Formula  Space group  Method  Result
BaCaSnF8  Cm  GGA-PBEsol  G_VRH 15.99 GPa; modulus of elasticity (Hill average) 43.54 GPa; highest Γ-point phonon frequency of the simulation cell 585.5 cm^-1; mixing energy relative to Ca2SnF8 and Ba2SnF8 in the C2/m structure 17.50 meV atom⁻¹; polycrystalline Poisson's ratio ν (Hill average) 0.362; polycrystalline longitudinal sound velocity 4.169 km s⁻¹
Cs3ClBr2  P-3m1  MACE-MPA-0 (machine-learned potential)  G_VRH 4.85 GPa; modulus of elasticity (Hill average) 12.72 GPa; C11 17.66 GPa; C12 7.37 GPa; C13 9.05 GPa; C33 15.13 GPa
BaAg2TiF8  P2/m  GGA-PBEsol  G_VRH 11.14 GPa; modulus of elasticity (Hill average) 30.43 GPa; polycrystalline Poisson's ratio ν (Hill average) 0.365; polycrystalline longitudinal sound velocity 3.281 km s⁻¹; polycrystalline shear wave velocity 1.512 km s⁻¹
La2Ir2Ni  Immm  PET-OMat-S (machine-learned potential)  G_VRH 27.08 GPa; modulus of elasticity (Hill average) 74.96 GPa; polycrystalline Poisson's ratio ν (Hill average) 0.384; polycrystalline longitudinal sound velocity 3.567 km s⁻¹; polycrystalline shear wave velocity 1.548 km s⁻¹; Debye temperature from elastic wave velocities 188.1 K
PdIn2  I4/mcm  PET-MAD-S 1.6 (machine-learned potential)  G_VRH 20.02 GPa; modulus of elasticity (Hill average) 54.87 GPa; C11 95.46 GPa; C12 68.35 GPa; C13 55.69 GPa; C33 87.18 GPa
PdAu7  Fm-3m  EAM (force field)  G_VRH 30.47 GPa; modulus of elasticity (Hill average) 86.27 GPa; C11 192.3 GPa; C12 159.8 GPa; C44 46.39 GPa; polycrystalline Poisson's ratio ν (Hill average) 0.416
BaSiF6  Fm-3m  GGA-PBEsol  G_VRH 17.52 GPa; modulus of elasticity (Hill average) 47.10 GPa; C11 126.6 GPa; C12 12.35 GPa; C44 5.63 GPa
In2GaN3  P-3m1  GGA-PBEsol  G_VRH 94.92 GPa; modulus of elasticity (Hill average) 244.4 GPa; C11 322.9 GPa; C12 151.8 GPa; C13 96.82 GPa
InGaAsBi  P3m1  HSE12s  G_VRH 27.86 GPa; modulus of elasticity (Hill average) 70.61 GPa; C11 91.54 GPa; C12 35.44 GPa; C13 22.97 GPa; C33 109.5 GPa
Zr8CN  Fm-3m  SevenNet-l3i5 (machine-learned potential)  G_VRH 37.60 GPa; modulus of elasticity (Hill average) 102.1 GPa; C11 190.8 GPa; C12 83.54 GPa; C44 29.54 GPa; polycrystalline Poisson's ratio ν (Hill average) 0.357
CsRbNaIrCl6  F-43m  MACE-MPA-0+D3(BJ) (machine-learned potential)  G_VRH 14.78 GPa; modulus of elasticity (Hill average) 37.22 GPa; highest Γ-point phonon frequency of the simulation cell 319.5 cm^-1; polycrystalline Poisson's ratio ν (Hill average) 0.259; polycrystalline longitudinal sound velocity 3.372 km s⁻¹; polycrystalline shear wave velocity 1.923 km s⁻¹
Ti4RuAlN2  P-6m2  PET-MAD-S 1.6 (machine-learned potential)  G_VRH 99.85 GPa; modulus of elasticity (Hill average) 251.6 GPa; C11 332.4 GPa; C12 73.92 GPa; C13 102.9 GPa; C33 349.3 GPa